Q: What does DFT-PBEsol give for ordered Cu2CdGeSe0.5S0.5Te3 (#8)?
A: The energy of mixing from Cu2CdGeSeTe3 and Cu2CdGeSTe3 in the Cm structure is 0.867 meV/atom.